DFT results

crystal; symmetry; case; method; remark; result
CsRb₃Pd₂Bi₂As₂; Amm2, no. 38; -; DFT (PBE); -; "hole effective mass (harmonic mean over directions) 0.718 m_0; ΔH_mix relative to Cs₂PdBiAs (Amm2) and Rb₂PdBiAs (Amm2) -5.092 meV per atom"
FeSi-type CoSi(001) slab; -; 8.9 Å thick layer; RPBE; doubtful: it includes the strain energy of another functional's geometry; γ_surf 1.70 J/m^2